Calculated properties

| compound | space group | case | method | change in volume [%] |
|---|---|---|---|---|
| V2Ti3CN4 | R3m | at 3 GPa | DFT-PBEsol | -0.943 |
| Si7Ge3Sn4 | R3m | at 3 GPa | DFT (r2SCAN) | -3.980 |
| K2TaNbO6 | P4/mmm | at 2 GPa | DFT-PBEsol | -0.982 |
| Pb5C4Ge | R3m | at 1 GPa | DFT-PBEsol | -1.297 |